* HfZrSn₂S₄Se₄ in C2/m: DFT (LDA) (remark: doubtful: it includes the strain energy of another functional's geometry) E_mix (ref. HfSnS₂Se₂ and ZrSnS₂Se₂, both P2/m) 0.176 meV per atom